Computed values

DD-r²SCANH with spin-orbit coupling gives InZnAsTe (#31) a calculated E$_g$ of 1.2 eV.

r²SCAN+rVV10 predicts that SnLaO (#129) has a bulk modulus K of 70 GPa.

r²SCAN gives Zr$_5$Si$_4$ (#92) a bulk modulus K of 140 GPa.

r²SCAN predicts that a (110) slab of MnCuLiO$_4$ (#74) has an adsorption energy of intact NH$_3$ (r²SCAN) of -1.17 eV.

r²SCAN+rVV10 predicts that TaMgLaCaO$_6$ (#4) has a ΔH$_f$ of -3.5 eV atom⁻¹.

r²SCAN+rVV10 gives lithium hexafluoroantimonate (#225) a magnetic moment of 0.0 μB per atom.

r²SCAN predicts that the (13-1) surface of Lu16O16TeSe7 (C2/m) has a surface energy σ of 0.8 J m⁻².

derived from HSE06, and from the study of self-trapping (r²SCAN+rVV10, with the carrier's self-interaction removed) predicts that InOBr (Pmmn) has a calculated band gap minus the self-trapped hole level depth of 1.90 eV.

r²SCAN gives Zn$_2$MgN$_2$ (#164) a mass per unit volume of 5.60 g/cc, an E$_{compound}$ − E$_{competing}$ phases of 30 meV/atom and a cohesion energy of 3.17 eV atom⁻¹.

HSE predicts that Sn$_2$SeBr$_2$ (#166) has a calculated smallest direct gap of 1.24 eV and a calculated band gap including spin-orbit coupling of 1.17 eV.

r²SCAN gives NiCu2H (P4/nmm) a magnetic moment of 0.0 μB per atom.

r²SCAN predicts that a dilute Mg impurity in Co$_3$FeB$_4$ (#6) has a magnesium heat of solution of 0.74 eV, an enthalpy of dissolution per Mg atom at saturation of 1.10 eV and a Mg impurity relaxation volume Ω$_{rel}$ of 3.7 Å^3.